First-principles data

r2SCAN predicts that MgPt(BO₃)₂ (R-3) has a mean Mg Bader volume of 4.7 Å^3, a mean Pt Bader volume of 12.0 Å^3, a mean B Bader volume of 1.5 Å^3 and a mean O Bader volume of 12.1 Å^3.